Task: estimate the r2SCAN+rVV10 result for a WSe₂/CuBiP₂Se₆ heterostructure (monolayer on polar monolayer) (2×2 WSe₂ on the Cu-free side of a 1×1 polar layer, the latter strained to match with its dipole pointing away from the interface) (remark: not checked against measurements).
Answer: theoretical energy band gap 1.00 eV

Q: What does LDA give for (Na, Ga)-codoped ZnO in the rocksalt structure (8.33% and 8.33% of cation sites, respectively) (stress-free, Zn₄₀Na₄Ga₄O₄₈ SQS supercell, one configuration) (remark: the same calculation in HSE06 missed its lab check)?
A: The theoretical energy band gap (counting any defect levels) is 1.17 eV.

Task: estimate the HSE06 on r2SCAN+rVV10 geometries result for an antiparallel bilayer of H-WTe2 on GaS in AbbA BaB stacking (sites lettered from the bottom, anions in capitals, strained to a common lattice) (remark: not checked against measurements).
Answer: theoretical energy band gap 1.42 eV

Q: What does r2SCAN give for Pca2₁ ZrO₂ with 12.5% Pr on cation sites, compensated by vacancies on 3.12% of O sites (stress-free, Zr₂₈Pr₄O₆₂ SQS supercell, one configuration) (remark: not checked against measurements; the polar phase is strongly distorted; 4f levels left out)?
A: The theoretical energy band gap (counting any defect levels) is 4.13 eV.

Task: estimate the HSE06 on r2SCAN+rVV10 geometries result for Pca2₁ HfO₂ with 6.25% La on cation sites, compensated by vacancies on 1.56% of O sites (ε = -2% (biaxial), (111) film, Hf₃₀La₂O₆₃ SQS supercell, uniform P reversal along the tetragonal-mediated path).
Answer: theoretical energy band gap (at the transition state) 5.24 eV

Task: estimate the LDA result for layered hexagonal (held flat) GaN with Mg on 8.33% of the cation sites and Ti on 8.33% of the cation sites (clamped to the wurtzite phase's (0001) plane at +2% biaxial strain, one quasi-random Ga40Mg4Ti4N48 cell) (remark: the same calculation in HSE06 missed its lab check).
Answer: theoretical energy band gap (counting any defect levels) 1.53 eV

Q: What does HSE06 on r2SCAN+rVV10 geometries give for Zn/Hf co-substituted AlN in the layered hexagonal phase, kept flat, with cation-site fractions of 8.33% and 8.33%, respectively (-1% biaxial strain relative to the wurtzite phase's (0001) plane, one Al₄₀Zn₄Hf₄N₄₈ SQS cell) (remark: this method missed its lab check)?
A: The theoretical energy band gap (counting any defect levels) is 3.26 eV.

Q: What does DD-PBE0 on r2SCAN+rVV10 geometries give for a perovskite (SrZrO₃)_8 cell with 1 O missing and Ca occupying 1 of the Zr positions (lowest-energy configuration found, zero stress, space group P1) (remark: not checked against measurements)?
A: The theoretical energy band gap is 4.75 eV.

Q: What does HSE06 on r2SCAN+rVV10 geometries give for titanium-substituted rock-salt MgO with 2 Mg vacancies, 2 Ti for Mg per 16 formula units (lowest-energy config. found, stress = 0, SG C2/m) (remark: not checked against measurements)?
A: The theoretical energy band gap is 4.61 eV.

Q: What does HSE06 on r2SCAN+rVV10 geometries give for Li/P co-substituted AlN in the layered hexagonal phase, kept flat, with cation-site fractions of 12.5% and 12.5%, respectively (stress-free, Al₃₆Li₆P₆N₄₈ SQS supercell, one configuration) (remark: this method missed its lab check)?
A: The theoretical energy band gap (counting any defect levels) is 1.62 eV.

Task: estimate the HSE06 on r2SCAN+rVV10 geometries result for polar orthorhombic (Pca21) ZrO₂ with N on 3.12% of the anion sites and H on 3.12% of the anion sites (Zr₃₂O₆₀N₂H₂ cell at zero stress, coherent polarization reversal via the tetragonal structure).
Answer: theoretical energy band gap (at the transition state) 4.99 eV

Q: What does LDA give for non-polar orthorhombic (Pbcn) HfO2 with Ti on 6.25% of the cation sites (clamped to the polar phase's (001) plane at +1% biaxial strain, in its own lowest orientation, one quasi-random Hf30Ti2O64 cell) (remark: not checked against measurements)?
A: The theoretical energy band gap (counting any defect levels) is 3.32 eV.

Q: What does PBEsol give for cation-deficient wurtzite AlN with 2.08% of cation sites vacant to compensate Si on 6.25% of cation sites (film orientation (0001), -1% biaxial strain, Al₄₄Si₃N₄₈ simulation cell, one quasi-random structure) (remark: the same calculation in HSE06 missed its lab check)?
A: The theoretical energy band gap (counting any defect levels) is 2.64 eV.

Task: estimate the r2SCAN+rVV10 result for the polar Pca2₁ phase of ZrO₂ doped with C on 3.12% of anion sites and compensated by vacancies on 3.12% of O sites (no applied stress or strain, modeled with a Zr₃₂C₂O₆₀ cell) (remark: not checked against measurements).
Answer: theoretical energy band gap (counting any defect levels) 2.51 eV

Task: estimate the HSE06 on r2SCAN+rVV10 geometries result for wurtzite AlN with Be on 4.17% of the cation sites and Si on 4.17% of the cation sites (stress-free, one quasi-random Al44Be2Si2N48 cell) (remark: this method missed its lab check).
Answer: theoretical energy band gap (counting any defect levels) 5.53 eV

Task: estimate the HSE06 on r2SCAN+rVV10 geometries result for a bilayer of ZrSSe (Se-Zr-S from the bottom) on ZrS₂ in AbC AcB stacking (registry given bottom first, anions in caps, strained to a shared lattice constant a) (remark: not checked against measurements).
Answer: theoretical energy band gap 1.37 eV

Q: What does HSE06 on r2SCAN+rVV10 geometries give for Mg-Nb co-doped m-HfO₂ (P21/c), 6.25 cat% Mg and 12.5 cat% Nb (stress-free, Hf₂₆Nb₄Mg₂O₆₄ SQS supercell, one configuration) (remark: not checked against measurements)?
A: The theoretical energy band gap (counting any defect levels) is 4.54 eV.

Q: What does HSE06 on r2SCAN+rVV10 geometries give for polar orthorhombic (Pca21) Hf0.5Zr0.5O2 with Se on 1.56% of the anion sites (stress-free, one quasi-random Hf16Zr16O63Se cell) (remark: not checked against measurements)?
A: The theoretical energy band gap (counting any defect levels) is 4.33 eV.

Task: estimate the HSE06 on r2SCAN+rVV10 geometries result for polar orthorhombic (Pca21) ZrO2 with Sr on 3.12% of the cation sites and Mo on 3.12% of the cation sites (stress-free, one quasi-random Zr30SrMoO64 cell, lowest unconstrained path found for polarization reversal in 32 formula units).
Answer: theoretical energy band gap (at the transition state) 3.61 eV

Task: estimate the HSE06 on r2SCAN+rVV10 geometries result for a parallel bilayer of CdI₂-type ZnBr₂ on SnS₂ in AbC AbC stacking (registry given bottom first, anions in caps, strained to a shared lattice constant a) (remark: not checked against measurements).
Answer: theoretical energy band gap 2.49 eV

Q: What does r2SCAN give for zinc-blende-type ZnO alloyed with Li and In at cation fractions of 16.7% and 16.7%, respectively (stress-free, Zn₃₂Li₈In₈O₄₈ SQS supercell, one configuration) (remark: the same calculation in HSE06 missed its lab check)?
A: The theoretical energy band gap (counting any defect levels) is 1.00 eV.

Task: estimate the optB86b-vdW result for a bilayer of PtSSe (Se-Pt-S from the bottom) on PtSe2 in AbC BaC stacking (sites lettered from the bottom, anions in capitals, strained to a common lattice) (remark: not checked against measurements).
Answer: theoretical energy band gap 0.72 eV

Q: What does r2SCAN give for antipolar orthorhombic (Pbca) Hf₀.₅Zr₀.₅O₂ doped with 6.25 cat.% Ba, charge-compensated by oxygen vacancies on 3.12% of the O sites (-2% biaxial strain relative to the polar phase's (111) plane, lowest-energy orientation for this phase, one Hf₁₅Zr₁₅Ba₂O₆₂ SQS cell) (remark: not checked against measurements)?
A: The theoretical energy band gap (counting any defect levels) is 4.44 eV.

Q: What does HSE06 on r2SCAN+rVV10 geometries give for polar orthorhombic (Pca21) ZrO₂ with Ti on 12.5% of the cation sites ((001) film, +2% biaxial strain, one Zr₂₈Ti₄O₆₄ SQS, lowest-barrier unconstrained switching path found, 32 f.u.)?
A: The theoretical energy band gap (at the transition state) is 4.74 eV.